First-principles data

Compound; Space group; Theory; Result
cubic Cr₂CaSe₄; Fd3̄m; r2SCAN+rVV10; "shear modulus 11 GPa; Young's modulus 30 GPa"
orthorhombic Ti₂BC; Cmcm; DFT (r2SCAN); magnetic moment 0.00 μB per atom